Simulation summary

## RbThSe2Cl (space group P21/m)
r²SCAN+rVV10 shifted to the HSE06 gap results
threshold energy for direct absorption of 1 per micrometer: 3.51 eV
theoretical optical absorption onset relative to E_g: 0.26 eV
threshold energy for direct absorption of 10 per micrometer: 3.69 eV
direct absorption coefficient at 589 nm: 0.00 per μm
theoretical maximum power conversion efficiency of a 0.5 μm thick solar cell from direct absorption: 1.2 %

## NaZnAsO4·2H2O (space group P-1)
r²SCAN shifted to the HSE06 gap results
threshold energy for direct absorption of 1 per micrometer: 5.43 eV
theoretical optical absorption onset relative to E_g: 0.15 eV
threshold energy for direct absorption of 10 per micrometer: 5.94 eV
direct absorption coefficient at 589 nm: 0.00 per μm
theoretical maximum power conversion efficiency of a 0.5 μm thick solar cell from direct absorption: 0.0 %

## Bi4Cu3O14V2 (space group P-1)
r²SCAN shifted to the HSE06 gap results
threshold energy for direct absorption of 1 per micrometer: 3.63 eV
theoretical optical absorption onset relative to E_g: 0.10 eV
threshold energy for direct absorption of 10 per micrometer: 3.91 eV
direct absorption coefficient at 589 nm: 0.00 per μm
theoretical maximum power conversion efficiency of a 0.5 μm thick solar cell from direct absorption: 0.6 %

## LaNd3O6 (space group R-3)
r²SCAN shifted to the HSE06 gap results
remark: 4f levels left out
threshold energy for direct absorption of 1 per micrometer: 5.44 eV
theoretical optical absorption onset relative to E_g: 0.43 eV
threshold energy for direct absorption of 10 per micrometer: 6.11 eV
direct absorption coefficient at 589 nm: 0.00 per μm
theoretical maximum power conversion efficiency of a 0.5 μm thick solar cell from direct absorption: 0.0 %

## CoMnCrO4 (space group Imma)
r²SCAN+U shifted to the HSE06 gap results
threshold energy for direct absorption of 1 per micrometer: 3.03 eV
theoretical optical absorption onset relative to E_g: 0.11 eV
threshold energy for direct absorption of 10 per micrometer: 3.26 eV
direct absorption coefficient at 589 nm: 0.00 per μm
theoretical maximum power conversion efficiency of a 0.5 μm thick solar cell from direct absorption: 4.1 %

## Sc(SeO3)(OH) (space group P-1)
r²SCAN shifted to the HSE06 gap results
threshold energy for direct absorption of 1 per micrometer: 5.79 eV
theoretical optical absorption onset relative to E_g: 0.10 eV
threshold energy for direct absorption of 10 per micrometer: 5.92 eV
direct absorption coefficient at 589 nm: 0.00 per μm
theoretical maximum power conversion efficiency of a 0.5 μm thick solar cell from direct absorption: 0.0 %

## O3RaSe (space group P2_1/m)
r²SCAN shifted to the HSE06 gap results
threshold energy for direct absorption of 1 per micrometer: 5.44 eV
theoretical optical absorption onset relative to E_g: 0.04 eV
threshold energy for direct absorption of 10 per micrometer: 5.89 eV
direct absorption coefficient at 589 nm: 0.00 per μm
theoretical maximum power conversion efficiency of a 0.5 μm thick solar cell from direct absorption: 0.0 %

## CeCl4H2Y (space group P-6m2)
r²SCAN+rVV10 shifted to the HSE06 gap results
threshold energy for direct absorption of 1 per micrometer: 4.16 eV
theoretical optical absorption onset relative to E_g: 0.02 eV
threshold energy for direct absorption of 10 per micrometer: 4.17 eV
direct absorption coefficient at 589 nm: 0.00 per μm
theoretical maximum power conversion efficiency of a 0.5 μm thick solar cell from direct absorption: 0.0 %

## BiNbO4 (space group C2/c)
r²SCAN shifted to the HSE06 gap results
threshold energy for direct absorption of 1 per micrometer: 3.99 eV
theoretical optical absorption onset relative to E_g: 0.66 eV
threshold energy for direct absorption of 10 per micrometer: 4.28 eV
direct absorption coefficient at 589 nm: 0.00 per μm
theoretical maximum power conversion efficiency of a 0.5 μm thick solar cell from direct absorption: 0.1 %

## BaMgO7P2 (space group P2_1/c)
r²SCAN shifted to the HSE06 gap results
threshold energy for direct absorption of 1 per micrometer: 8.16 eV
theoretical optical absorption onset relative to E_g: 0.87 eV
threshold energy for direct absorption of 10 per micrometer: 8.89 eV
direct absorption coefficient at 589 nm: 0.00 per μm
theoretical maximum power conversion efficiency of a 0.5 μm thick solar cell from direct absorption: 0.0 %

## CaCuMg14O16 (space group Pmmm)
r²SCAN shifted to the HSE06 gap results
threshold energy for direct absorption of 1 per micrometer: 3.44 eV
theoretical optical absorption onset relative to E_g: 0.03 eV
threshold energy for direct absorption of 10 per micrometer: 3.52 eV
direct absorption coefficient at 589 nm: 0.00 per μm
theoretical maximum power conversion efficiency of a 0.5 μm thick solar cell from direct absorption: 0.9 %

## HKO7Se2V (space group P2_1/m)
r²SCAN+U shifted to the HSE06 gap results
threshold energy for direct absorption of 1 per micrometer: 5.09 eV
theoretical optical absorption onset relative to E_g: 1.39 eV
threshold energy for direct absorption of 10 per micrometer: 5.37 eV
direct absorption coefficient at 589 nm: 0.00 per μm
theoretical maximum power conversion efficiency of a 0.5 μm thick solar cell from direct absorption: 0.0 %

## C6H10Ba2O12S2 (space group P2_1/m)
r²SCAN+rVV10 shifted to the HSE06 gap results
threshold energy for direct absorption of 1 per micrometer: 4.81 eV
theoretical optical absorption onset relative to E_g: 0.03 eV
threshold energy for direct absorption of 10 per micrometer: 4.82 eV
direct absorption coefficient at 589 nm: 0.00 per μm
theoretical maximum power conversion efficiency of a 0.5 μm thick solar cell from direct absorption: 0.0 %

## K2MgS2 (space group Ibam)
r²SCAN+rVV10 shifted to the HSE06 gap results
threshold energy for direct absorption of 1 per micrometer: 4.36 eV
theoretical optical absorption onset relative to E_g: 0.37 eV
threshold energy for direct absorption of 10 per micrometer: 5.09 eV
direct absorption coefficient at 589 nm: 0.00 per μm
theoretical maximum power conversion efficiency of a 0.5 μm thick solar cell from direct absorption: 0.0 %

## Cs4LiNp3O12 (space group Immm)
r²SCAN shifted to the HSE06 gap results
threshold energy for direct absorption of 1 per micrometer: 3.72 eV
theoretical optical absorption onset relative to E_g: 0.93 eV
threshold energy for direct absorption of 10 per micrometer: 4.50 eV
direct absorption coefficient at 589 nm: 0.00 per μm
theoretical maximum power conversion efficiency of a 0.5 μm thick solar cell from direct absorption: 0.4 %

## CdI2-type Cl2Mg
r²SCAN+rVV10 shifted to the HSE06 gap results
threshold energy for direct absorption of 1 per micrometer: 7.05 eV
theoretical optical absorption onset relative to E_g: 0.10 eV
threshold energy for direct absorption of 10 per micrometer: 7.84 eV
direct absorption coefficient at 589 nm: 0.00 per μm
theoretical maximum power conversion efficiency of a 0.5 μm thick solar cell from direct absorption: 0.0 %

## Ge2H4Mg3O9 (space group P31m)
r²SCAN+rVV10 shifted to the HSE06 gap results
threshold energy for direct absorption of 1 per micrometer: 4.87 eV
theoretical optical absorption onset relative to E_g: 0.06 eV
threshold energy for direct absorption of 10 per micrometer: 6.98 eV
direct absorption coefficient at 589 nm: 0.00 per μm
theoretical maximum power conversion efficiency of a 0.5 μm thick solar cell from direct absorption: 0.0 %

## Na3O8V3 (space group C2/m)
r²SCAN+U shifted to the HSE06 gap results
threshold energy for direct absorption of 1 per micrometer: 3.59 eV
theoretical optical absorption onset relative to E_g: 0.63 eV
threshold energy for direct absorption of 10 per micrometer: 3.67 eV
direct absorption coefficient at 589 nm: 0.00 per μm
theoretical maximum power conversion efficiency of a 0.5 μm thick solar cell from direct absorption: 1.4 %

## BiIO6Pb (space group P312)
r²SCAN shifted to the HSE06 gap results
threshold energy for direct absorption of 1 per micrometer: 3.24 eV
theoretical optical absorption onset relative to E_g: 0.22 eV
threshold energy for direct absorption of 10 per micrometer: 3.64 eV
direct absorption coefficient at 589 nm: 0.00 per μm
theoretical maximum power conversion efficiency of a 0.5 μm thick solar cell from direct absorption: 2.3 %

## LiVF3 (space group R3c)
r²SCAN+U shifted to the HSE06 gap results
threshold energy for direct absorption of 1 per micrometer: 4.62 eV
theoretical optical absorption onset relative to E_g: 0.85 eV
threshold energy for direct absorption of 10 per micrometer: 5.12 eV
direct absorption coefficient at 589 nm: 0.00 per μm
theoretical maximum power conversion efficiency of a 0.5 μm thick solar cell from direct absorption: 0.0 %

## Ag2AlF6Tl (space group R-3)
r²SCAN shifted to the HSE06 gap results
threshold energy for direct absorption of 1 per micrometer: 4.23 eV
theoretical optical absorption onset relative to E_g: 0.01 eV
threshold energy for direct absorption of 10 per micrometer: 4.78 eV
direct absorption coefficient at 589 nm: 0.00 per μm
theoretical maximum power conversion efficiency of a 0.5 μm thick solar cell from direct absorption: 0.0 %

## CH4Co2O7P2 (space group C2/c)
r²SCAN+rVV10 shifted to the HSE06 gap results
threshold energy for direct absorption of 1 per micrometer: 4.53 eV
theoretical optical absorption onset relative to E_g: 0.09 eV
threshold energy for direct absorption of 10 per micrometer: 7.61 eV
direct absorption coefficient at 589 nm: 0.00 per μm
theoretical maximum power conversion efficiency of a 0.5 μm thick solar cell from direct absorption: 0.0 %

## AgBr8KY2 (space group P2/m)
r²SCAN+rVV10 shifted to the HSE06 gap results
threshold energy for direct absorption of 1 per micrometer: 4.49 eV
theoretical optical absorption onset relative to E_g: 0.71 eV
threshold energy for direct absorption of 10 per micrometer: 5.05 eV
direct absorption coefficient at 589 nm: 0.00 per μm
theoretical maximum power conversion efficiency of a 0.5 μm thick solar cell from direct absorption: 0.0 %

## B8CuO16Tb2 (space group P2_1/c)
r²SCAN shifted to the HSE06 gap results
remark: 4f levels left out
threshold energy for direct absorption of 1 per micrometer: 5.93 eV
theoretical optical absorption onset relative to E_g: 1.35 eV
threshold energy for direct absorption of 10 per micrometer: 6.31 eV
direct absorption coefficient at 589 nm: 0.00 per μm
theoretical maximum power conversion efficiency of a 0.5 μm thick solar cell from direct absorption: 0.0 %